According to r2SCAN+rVV10, rhombohedral VBSe₃ (space group R3̄, #148) has a B quadrupolar coupling constant CQ (absolute value) of 1.19 MHz, a highest-frequency B NQR line of 0.593 MHz, an electric field gradient (EFG) Vzz at selenium nuclei of 8.88 ×10²¹ V/m² and a ηQ(Se) of 0.69.
According to r²SCAN, tetragonal La₂Ru₃RhSi₄ (space group P4̄m2, #115) has a C11 of 267 GPa, a C12 of 115 GPa, a C13 of 71.0 GPa, a C33 of 155 GPa, a C44 of 82.5 GPa and a C66 of 120 GPa.
At the r2SCAN+rVV10 level, rhombohedral KNa₂GdBr₆ (space group R3, #146) shows a number of electrons in occupied 3p states per K atom of 6.0, an occupied K 3p band centre relative to the VBM of -11.58 eV, a number of electrons in occupied 5d states per Gd atom of 1.7, a number of electrons in occupied 4f states per Gd atom of 7.1, an occupied Gd 4f band centre relative to the VBM of -3.52 eV and a number of electrons in occupied 4p states per Br atom of 5.6.
At the r²SCAN level, orthorhombic La₂NiZrS₅ (space group Cmc2₁, #36) shows an average Bader charge of La of 1.87 e, an average Bader charge of Ni of 0.26 e, an average Bader charge of Zr of 1.99 e and an average Bader charge of S of -1.20 e.
According to r²SCAN, rhombohedral MgAuZnGa (space group R3m, #160) has an electric field gradient (EFG) Vzz at magnesium nuclei of -0.92 ×10²¹ V/m², a ηQ(Mg) of 0.02, a Mg quadrupolar coupling constant CQ (absolute value) of 4.45 MHz, a highest-frequency Mg NQR line of 1.33 MHz, an electric field gradient (EFG) Vzz at zinc nuclei of 0.36 ×10²¹ V/m² and a ηQ(Zn) of 0.05.
According to r²SCAN, tetragonal Mg₃Ga₁₂Sn (space group P4/mmm, #123) has an electric field gradient (EFG) Vzz at tin nuclei of 9.35 ×10²¹ V/m² and a ηQ(Sn) of 0.00.
According to r²SCAN, CrMn3Ir12 (space group P4/mmm) has a mean Cr Bader volume of 8.7 Å3, a mean Mn Bader volume of 9.0 Å3 and a mean Ir Bader volume of 15.5 Å3.
According to r2SCAN+rVV10, orthorhombic Ca₅Bi₂As₂ (space group Cmce, #64) has an average Bader charge of Ca of 1.38 e, an average Bader charge of Bi of -1.47 e and an average Bader charge of As of -1.99 e.
According to r2SCAN+rVV10 shifted to the HSE06 gap, monoclinic HgSnCl₄ (space group C2/c, #15) has a static refractive index n(0) of 2.03, an ion-clamped dielectric constant of 4.14, a real part of the complex refractive index at 589 nm of 2.11, a long-wavelength Δn of 0.223, a refractive-index anisotropy at 589 nm of 0.260 and an Abbe value of 17.
At the r²SCAN level, tetragonal Ba₂Mg₄AlGe₃ (space group P4̄m2, #115) shows a 400–700 nm absorption cross section per volume of a sphere in water in the small-particle limit of 12 μm²/μm³ and a 700–1350 nm absorption cross section per volume of a sphere in water in the small-particle limit of 8.1 μm²/μm³.
At the r²SCAN level, rhombohedral Sr₃Os₂O₉ (space group R3̄m, #166) shows a Sr 4d partial density of states at the Fermi level per eV per Sr atom of 0.050, an Os 5d partial density of states at the Fermi level per eV per Os atom of 1.34 and an O 2p partial density of states at the Fermi level per eV per O atom of 0.32.
According to r²SCAN, ScHfGa3 (space group Cmcm) has a Sc 3d partial density of states at the Fermi level per eV per Sc atom of 0.66, a Hf 5d partial density of states at the Fermi level per eV per Hf atom of 0.72, a Ga 4s partial density of states at the Fermi level per eV per Ga atom of 0.016 and a Ga 4p partial density of states at the Fermi level per eV per Ga atom of 0.17.
According to r²SCAN, tetragonal SrMgInGe₂ (space group I4̄m2, #119) has a CIELAB lightness of 77, a CIELAB a* (+ red, − green) of 0.00, a b* of -4 and a CIELAB chroma of 4.
At the r²SCAN level, monoclinic LaSc₂Co (space group C2/m, #12) shows a calculated bandgap of 0.0 eV.
At the r²SCAN level, tetragonal LiNdTiO₄ (space group P4/nmm, #129) shows a ratio of bulk modulus to shear modulus of 2.14, a longitudinal acoustic velocity of 6.47 km/s, a shear wave velocity of 3.47 km/s, an average sound speed v_avg of 3.88 km/s, a θD of 505 K and a κph,min of 1.4 W m⁻¹ K⁻¹.
According to r2SCAN+rVV10 shifted to the HSE06 gap, triclinic BaBr₄ (space group P1̄, #2) has a n (λ = 589 nm, E at 41° to b) of 1.83, a 589 nm refractive index for polarization 23° off the c-axis of 1.85 and a refractive index for 589 nm light polarised at an angle of 44° to the a-axis of 3.21.